Relaxed structures from a DFT study of interstitial Ag at the 90° Shockley partial in Si (Fd-3m)

They can include metastable forms and reference structures, such as a clean host or a free molecule. Learned potentials proposed many of the starting structures, and made any amorphous part.

The defect in the dipole's cell (AgSi576, charge +1), relaxed in r2SCAN:
577
Lattice="18.8602 -18.9094 0.0129 21.0645 18.9094 -0.0214 0 0 15.3992" pbc="T T T"
Si 19.648 -16.149 0.017
Si 21.835 -15.348 0.019
Si 15.077 -12.989 0.014
Si 21.741 -12.991 0.013
Si 17.298 -12.198 0.016
Si 23.925 -12.163 0.012
Si 10.55 -9.863 0.017
Si 17.263 -9.834 0.013
Si 23.898 -9.823 0.008
Si 19.489 -9.052 0.012
Si 19.517 -6.692 0.012
Si 26.122 -6.705 0
Si 8.26 -5.885 0.01
Si 15.069 -5.896 0.005
Si 21.744 -5.904 0.008
Si 28.335 -5.943 0.022
Si 28.372 -3.6 0.025
Si 15.166 -3.53 0.004
Si 21.846 -3.545 0.008
Si 3.684 -2.759 0.019
Si 17.439 -2.757 0.005
Si 24.08 -2.757 -0.001
Si 17.734 -0.407 0.013
Si 1.094 0.398 0.025
Si 20.256 2.747 0.006
Si 34.02 2.728 0.01
Si 7.341 2.789 0.002
Si 13.743 2.894 0.017
Si 29.326 3.448 0.024
Si 22.506 3.544 0.005
Si 15.952 3.604 0.008
Si 36.234 3.558 0.004
Si 29.36 5.841 0.014
Si 16.015 5.939 0.01
Si 22.616 5.902 0.004
Si 31.611 6.645 -0.002
Si 18.225 6.709 0.004
Si 24.86 6.678 0.006
Si 24.893 9.044 0.003
Si 11.643 9.06 -0.009
Si 18.248 9.055 0.005
Si 13.847 9.824 0.027
Si 20.457 9.845 -0.002
Si 27.128 9.827 0.014
Si 20.426 12.199 -0.007
Si 27.104 12.203 0.001
Si 16.021 12.932 -0.013
Si 22.634 12.992 -0.006
Si 22.542 15.351 -0.01
Si 18.104 16.13 -0.012
Si 30.585 -2.875 0.142
Si 3.357 -0.4 0.079
Si 7.632 0.426 0.071
Si 13.824 12.158 0.059
Si 13.348 0.612 0.263
Si 31.112 -0.624 0.575
Si 11.135 0.615 1.255
Si 33.373 -0.643 1.569
Si 11.719 -3.425 1.806
Si 10.579 2.866 1.76
Si 16.335 -16.139 1.94
Si 18.536 -15.341 1.943
Si 18.428 -12.985 1.938
Si 25.025 -12.961 1.923
Si 13.901 -12.251 1.937
Si 20.634 -12.198 1.937
Si 13.893 -9.859 1.93
Si 20.597 -9.842 1.933
Si 27.186 -9.822 1.907
Si 16.134 -9.061 1.939
Si 29.405 -9.099 1.927
Si 9.431 -9.042 1.943
Si 22.805 -9.046 1.935
Si 29.397 -6.78 1.934
Si 16.165 -6.685 1.941
Si 22.828 -6.697 1.933
Si 9.435 -6.638 1.931
Si 18.412 -5.908 1.938
Si 25.043 -5.919 1.926
Si 11.687 -5.824 1.869
Si 25.123 -3.569 1.927
Si 4.836 -3.537 1.948
Si 18.514 -3.544 1.94
Si 33.746 -2.919 1.923
Si 20.764 -2.753 1.93
Si 14.056 -2.702 1.909
Si 27.549 -0.458 1.893
Si 21.035 -0.401 1.912
Si 23.304 0.391 1.86
Si 37.733 0.412 1.896
Si 23.615 2.739 1.918
Si 4.079 2.759 1.934
Si 16.965 2.755 1.937
Si 32.741 3.387 1.934
Si 19.191 3.546 1.933
Si 25.908 3.492 1.913
Si 6.23 3.606 1.905
Si 12.712 3.729 1.922
Si 32.723 5.806 1.923
Si 19.296 5.9 1.929
Si 25.986 5.868 1.92
Si 12.735 6.036 1.931
Si 14.949 6.737 1.935
Si 21.52 6.696 1.928
Si 8.343 6.765 1.862
Si 28.267 9.028 1.938
Si 14.954 9.065 1.946
Si 21.556 9.055 1.926
Si 17.153 9.845 1.93
Si 23.781 9.844 1.925
Si 17.119 12.188 1.926
Si 23.757 12.209 1.923
Si 19.314 12.979 1.919
Si 25.98 13.007 1.926
Si 19.222 15.328 1.904
Si 21.404 16.14 1.913
Si 21.099 18.499 1.921
Si 31.589 -6.009 2.023
Si 27.343 -2.814 1.957
Si 7.059 -2.707 1.957
Si 14.528 -0.374 2.01
Si 4.484 0.413 2.001
Si 16.744 0.401 1.961
Si 30.368 2.663 2.012
Si 28.249 6.627 1.958
Si 31.559 -3.681 2.09
Si 6.796 -0.341 2.107
Si 29.741 0.352 2.216
Si 11.234 -0.343 3.462
Ag 31.935 0.151 3.502
Si 34.41 0.38 3.729
Si 9.47 3.682 3.695
Si 26.086 -9.078 3.84
Si 12.776 -9.032 3.847
Si 12.791 -6.632 3.825
Si 24.066 -2.764 3.849
Si 10.659 -2.65 3.754
Si 36.667 -0.452 3.784
Si 24.267 -0.409 3.823
Si 1.109 0.405 3.846
Si 26.476 0.384 3.775
Si 34.025 2.736 3.839
Si 13.685 2.782 3.828
Si 22.519 3.54 3.844
Si 36.244 3.559 3.838
Si 22.627 5.903 3.847
Si 9.451 6.007 3.765
Si 24.874 6.682 3.843
Si 24.91 9.058 3.845
Si 20.416 12.191 3.848
Si 27.147 12.25 3.846
Si 22.623 12.982 3.846
Si 22.523 15.338 3.84
Si 18.127 16.111 3.837
Si 19.652 -16.146 3.87
Si 21.837 -15.343 3.87
Si 15.076 -12.991 3.859
Si 21.736 -12.993 3.863
Si 17.3 -12.204 3.862
Si 23.927 -12.198 3.858
Si 10.547 -9.872 3.864
Si 23.887 -9.856 3.856
Si 17.266 -9.842 3.859
Si 19.491 -9.058 3.859
Si 26.083 -6.753 3.852
Si 19.519 -6.7 3.857
Si 28.299 -6.06 3.858
Si 15.053 -5.871 3.864
Si 21.742 -5.907 3.856
Si 8.323 -5.805 3.864
Si 28.305 -3.756 3.869
Si 21.84 -3.553 3.852
Si 34.821 -3.611 3.879
Si 15.125 -3.493 3.87
Si 8.311 -3.39 3.854
Si 3.658 -2.768 3.864
Si 17.418 -2.744 3.867
Si 3.34 -0.408 3.87
Si 17.718 -0.394 3.922
Si 13.43 0.424 3.901
Si 19.989 0.396 3.872
Si 20.269 2.747 3.855
Si 26.975 2.704 3.876
Si 7.297 2.891 3.857
Si 15.901 3.553 3.857
Si 29.355 5.816 3.913
Si 15.992 5.905 3.859
Si 31.607 6.632 3.856
Si 18.207 6.687 3.853
Si 11.643 6.772 3.853
Si 18.238 9.037 3.85
Si 11.639 9.091 3.859
Si 13.856 9.816 3.877
Si 20.446 9.835 3.851
Si 27.15 9.858 3.854
Si 13.841 12.14 3.91
Si 16.021 12.954 3.861
Si 30.437 -2.9 4.041
Si 29.317 3.413 3.98
Si 7.706 0.602 4.123
Si 29.805 -0.677 4.603
Si 9.909 0.606 5.124
Si 27.597 -0.614 5.544
Si 10.446 2.85 5.628
Si 11.709 -3.435 5.739
Si 37.719 0.403 5.723
Si 8.358 6.746 5.715
Si 21.12 18.506 5.748
Si 16.311 -16.148 5.791
Si 18.519 -15.354 5.795
Si 18.417 -12.995 5.791
Si 25.025 -12.946 5.797
Si 13.942 -12.206 5.786
Si 20.626 -12.208 5.79
Si 20.587 -9.853 5.787
Si 13.914 -9.83 5.771
Si 27.194 -9.831 5.761
Si 22.795 -9.063 5.781
Si 29.401 -9.069 5.796
Si 9.429 -9.049 5.789
Si 16.15 -9.048 5.782
Si 16.178 -6.681 5.779
Si 22.81 -6.718 5.783
Si 29.398 -6.747 5.805
Si 9.434 -6.647 5.785
Si 25.021 -5.951 5.778
Si 31.604 -6.006 5.846
Si 18.423 -5.907 5.782
Si 11.68 -5.833 5.763
Si 4.821 -3.554 5.78
Si 25.072 -3.616 5.781
Si 18.527 -3.548 5.78
Si 27.283 -2.912 5.776
Si 20.776 -2.753 5.78
Si 33.711 -2.795 5.784
Si 7.029 -2.71 5.77
Si 14.016 -2.696 5.818
Si 21.053 -0.403 5.791
Si 33.456 -0.428 5.76
Si 4.322 0.407 5.822
Si 16.586 0.407 5.846
Si 23.288 0.404 5.774
Si 16.953 2.748 5.784
Si 4.083 2.771 5.783
Si 23.592 2.753 5.781
Si 19.187 3.538 5.777
Si 25.865 3.529 5.783
Si 32.86 3.504 5.794
Si 6.239 3.629 5.801
Si 12.659 3.583 5.754
Si 12.703 5.927 5.762
Si 19.294 5.897 5.777
Si 25.97 5.894 5.779
Si 32.784 5.88 5.776
Si 14.915 6.694 5.784
Si 21.522 6.687 5.773
Si 28.227 6.661 5.807
Si 14.937 9.034 5.799
Si 21.556 9.047 5.773
Si 28.258 9.048 5.785
Si 17.144 9.814 5.776
Si 23.781 9.832 5.772
Si 17.122 12.156 5.773
Si 23.752 12.196 5.768
Si 19.31 12.978 5.774
Si 25.973 12.991 5.769
Si 19.226 15.334 5.775
Si 21.411 16.143 5.768
Si 31.583 -3.682 5.904
Si 6.53 -0.376 5.883
Si 14.263 -0.335 5.947
Si 30.631 2.67 5.894
Si 31.2 0.353 6.22
Si 9.815 -0.375 7.309
Si 10.408 -2.682 7.596
Si 24.428 -0.413 7.645
Si 26.742 0.344 7.566
Si 34.531 0.39 7.649
Si 9.466 3.674 7.588
Si 9.442 5.996 7.642
Si 19.648 -16.149 7.721
Si 21.835 -15.348 7.72
Si 15.076 -12.991 7.716
Si 21.741 -12.991 7.714
Si 17.297 -12.199 7.717
Si 23.926 -12.162 7.713
Si 10.549 -9.864 7.716
Si 17.263 -9.835 7.713
Si 23.899 -9.821 7.709
Si 12.785 -9.052 7.698
Si 19.488 -9.052 7.712
Si 26.106 -9.041 7.686
Si 12.813 -6.666 7.675
Si 19.516 -6.692 7.712
Si 26.125 -6.702 7.702
Si 8.259 -5.885 7.709
Si 15.069 -5.896 7.706
Si 21.743 -5.904 7.709
Si 28.338 -5.936 7.723
Si 28.381 -3.59 7.736
Si 34.812 -3.638 7.686
Si 8.186 -3.511 7.698
Si 15.166 -3.53 7.704
Si 21.844 -3.546 7.71
Si 3.684 -2.759 7.72
Si 17.439 -2.757 7.705
Si 24.078 -2.756 7.705
Si 17.734 -0.407 7.714
Si 36.734 -0.415 7.67
Si 1.094 0.398 7.734
Si 19.971 0.398 7.696
Si 20.256 2.747 7.706
Si 27.017 2.7 7.67
Si 34.021 2.72 7.726
Si 7.341 2.789 7.701
Si 13.744 2.894 7.716
Si 29.327 3.435 7.748
Si 22.505 3.544 7.707
Si 15.953 3.604 7.707
Si 36.233 3.555 7.708
Si 29.361 5.832 7.72
Si 16.015 5.939 7.709
Si 22.615 5.902 7.704
Si 31.609 6.644 7.7
Si 11.647 6.737 7.683
Si 18.225 6.709 7.703
Si 24.86 6.678 7.707
Si 24.892 9.044 7.703
Si 11.644 9.059 7.691
Si 18.248 9.055 7.704
Si 13.849 9.82 7.725
Si 20.457 9.845 7.699
Si 27.128 9.826 7.712
Si 20.426 12.199 7.698
Si 27.104 12.202 7.7
Si 16.021 12.936 7.689
Si 22.633 12.992 7.695
Si 22.541 15.35 7.694
Si 18.107 16.13 7.691
Si 3.357 -0.4 7.781
Si 7.632 0.426 7.771
Si 13.828 12.153 7.759
Si 30.597 -2.864 7.863
Si 13.348 0.612 7.963
Si 31.142 -0.631 8.401
Si 11.135 0.615 8.954
Si 33.344 -0.615 9.382
Si 11.719 -3.425 9.505
Si 10.579 2.866 9.46
Si 16.332 -16.145 9.643
Si 18.531 -15.343 9.645
Si 18.427 -12.987 9.639
Si 25.026 -12.961 9.623
Si 13.899 -12.253 9.639
Si 20.633 -12.198 9.637
Si 13.893 -9.861 9.63
Si 20.598 -9.842 9.633
Si 27.187 -9.822 9.607
Si 16.133 -9.062 9.64
Si 29.404 -9.1 9.626
Si 9.431 -9.041 9.642
Si 22.806 -9.044 9.635
Si 29.399 -6.78 9.633
Si 16.165 -6.686 9.641
Si 22.832 -6.694 9.633
Si 9.435 -6.637 9.629
Si 18.411 -5.908 9.638
Si 25.047 -5.913 9.626
Si 11.687 -5.823 9.569
Si 25.134 -3.561 9.629
Si 4.836 -3.537 9.649
Si 18.513 -3.544 9.641
Si 33.752 -2.905 9.631
Si 20.763 -2.753 9.632
Si 14.055 -2.701 9.608
Si 21.036 -0.401 9.616
Si 27.603 -0.434 9.59
Si 23.305 0.391 9.57
Si 37.722 0.405 9.617
Si 23.615 2.74 9.619
Si 4.079 2.759 9.635
Si 16.965 2.755 9.637
Si 32.731 3.392 9.637
Si 19.191 3.546 9.633
Si 25.908 3.493 9.619
Si 6.23 3.607 9.605
Si 12.712 3.728 9.621
Si 32.721 5.806 9.622
Si 19.296 5.901 9.629
Si 25.986 5.869 9.622
Si 12.735 6.035 9.631
Si 14.95 6.736 9.634
Si 21.52 6.696 9.628
Si 8.343 6.765 9.562
Si 28.267 9.03 9.636
Si 14.955 9.063 9.645
Si 21.556 9.055 9.627
Si 17.153 9.845 9.629
Si 23.78 9.844 9.625
Si 17.12 12.188 9.627
Si 23.757 12.209 9.623
Si 19.311 12.985 9.622
Si 25.98 13.007 9.625
Si 19.216 15.335 9.616
Si 21.401 16.141 9.616
Si 21.091 18.499 9.626
Si 31.593 -6.02 9.722
Si 27.35 -2.79 9.66
Si 7.059 -2.708 9.656
Si 14.528 -0.373 9.709
Si 4.485 0.413 9.701
Si 16.744 0.401 9.662
Si 30.383 2.647 9.729
Si 28.248 6.631 9.658
Si 31.578 -3.697 9.793
Si 6.797 -0.341 9.807
Si 29.795 0.344 10.023
Si 11.233 -0.343 11.162
Si 34.269 0.343 11.378
Si 9.47 3.682 11.395
Si 26.089 -9.073 11.539
Si 12.776 -9.03 11.546
Si 12.792 -6.631 11.524
Si 24.069 -2.761 11.548
Si 10.659 -2.649 11.453
Si 24.289 -0.407 11.525
Si 36.577 -0.419 11.482
Si 1.11 0.404 11.546
Si 26.507 0.37 11.481
Si 33.992 2.708 11.529
Si 13.685 2.782 11.527
Si 22.52 3.54 11.545
Si 36.216 3.535 11.536
Si 22.627 5.903 11.547
Si 9.451 6.006 11.464
Si 24.873 6.683 11.544
Si 18.238 9.036 11.55
Si 24.91 9.059 11.545
Si 20.415 12.192 11.548
Si 27.147 12.252 11.545
Si 22.622 12.983 11.546
Si 22.522 15.339 11.54
Si 18.112 16.143 11.538
Si 19.652 -16.147 11.569
Si 21.837 -15.342 11.57
Si 15.068 -13.008 11.558
Si 21.736 -12.992 11.562
Si 17.292 -12.212 11.561
Si 23.928 -12.196 11.557
Si 10.547 -9.867 11.562
Si 23.89 -9.853 11.556
Si 17.263 -9.848 11.559
Si 19.488 -9.061 11.558
Si 19.519 -6.701 11.557
Si 26.09 -6.746 11.55
Si 28.305 -6.046 11.554
Si 15.053 -5.87 11.564
Si 21.743 -5.907 11.556
Si 8.323 -5.805 11.563
Si 28.327 -3.739 11.563
Si 21.843 -3.552 11.552
Si 34.822 -3.617 11.581
Si 15.125 -3.493 11.57
Si 8.312 -3.39 11.554
Si 3.657 -2.769 11.564
Si 17.418 -2.743 11.567
Si 3.34 -0.408 11.57
Si 17.718 -0.394 11.623
Si 13.429 0.425 11.601
Si 19.988 0.397 11.574
Si 20.269 2.748 11.555
Si 26.982 2.698 11.577
Si 7.297 2.891 11.556
Si 15.901 3.553 11.557
Si 29.355 5.826 11.612
Si 15.992 5.905 11.56
Si 31.607 6.639 11.553
Si 18.207 6.687 11.552
Si 11.643 6.771 11.552
Si 11.638 9.09 11.558
Si 13.857 9.81 11.577
Si 20.445 9.836 11.551
Si 27.149 9.86 11.552
Si 13.843 12.131 11.609
Si 16.021 12.951 11.562
Si 30.461 -2.877 11.721
Si 29.318 3.428 11.671
Si 7.707 0.601 11.823
Si 29.898 -0.626 12.216
Si 9.909 0.606 12.824
Si 27.69 -0.621 13.223
Si 10.446 2.85 13.328
Si 11.709 -3.435 13.439
Si 33.42 -0.432 13.399
Si 37.707 0.397 13.4
Si 8.358 6.745 13.414
Si 21.111 18.508 13.442
Si 16.305 -16.154 13.485
Si 18.513 -15.355 13.492
Si 18.416 -12.997 13.489
Si 25.024 -12.946 13.496
Si 13.944 -12.203 13.482
Si 20.625 -12.208 13.488
Si 20.587 -9.853 13.486
Si 13.916 -9.828 13.47
Si 27.194 -9.832 13.459
Si 22.795 -9.062 13.48
Si 29.399 -9.07 13.494
Si 9.429 -9.047 13.489
Si 16.151 -9.046 13.481
Si 16.179 -6.68 13.478
Si 22.813 -6.716 13.482
Si 29.396 -6.748 13.501
Si 9.434 -6.646 13.486
Si 31.602 -6.01 13.54
Si 18.424 -5.906 13.48
Si 25.024 -5.948 13.475
Si 11.681 -5.832 13.463
Si 4.821 -3.554 13.479
Si 25.081 -3.613 13.476
Si 18.528 -3.547 13.479
Si 27.29 -2.902 13.465
Si 20.777 -2.752 13.479
Si 33.702 -2.796 13.48
Si 7.029 -2.711 13.47
Si 14.016 -2.695 13.518
Si 21.058 -0.403 13.49
Si 4.324 0.407 13.52
Si 16.584 0.407 13.545
Si 23.296 0.403 13.471
Si 16.952 2.749 13.484
Si 4.083 2.771 13.482
Si 23.596 2.752 13.48
Si 19.186 3.539 13.476
Si 25.87 3.527 13.479
Si 32.859 3.518 13.48
Si 6.239 3.629 13.5
Si 12.659 3.583 13.454
Si 12.703 5.928 13.462
Si 19.294 5.898 13.476
Si 25.971 5.893 13.479
Si 32.786 5.889 13.472
Si 14.915 6.694 13.485
Si 21.522 6.687 13.473
Si 28.225 6.67 13.504
Si 14.937 9.034 13.5
Si 21.556 9.046 13.472
Si 28.257 9.053 13.484
Si 17.145 9.812 13.476
Si 23.781 9.832 13.472
Si 17.123 12.153 13.471
Si 23.753 12.197 13.467
Si 19.307 12.984 13.471
Si 25.973 12.991 13.469
Si 19.219 15.342 13.465
Si 21.407 16.144 13.466
Si 31.58 -3.689 13.588
Si 6.531 -0.376 13.582
Si 14.263 -0.334 13.647
Si 30.636 2.689 13.574
Si 31.237 0.383 13.821
Si 9.815 -0.374 15.009
Si 26.766 0.33 15.233
Si 10.408 -2.682 15.296
Si 24.441 -0.414 15.339
Si 34.539 0.407 15.264
Si 9.466 3.674 15.287
Si 9.442 5.997 15.341
Si 12.786 -9.05 15.396
Si 26.105 -9.044 15.385
Si 12.814 -6.666 15.374
Si 34.81 -3.643 15.375
Si 8.186 -3.511 15.398
Si 36.735 -0.414 15.356
Si 19.971 0.398 15.393
Si 27.021 2.693 15.366
Si 11.646 6.738 15.383
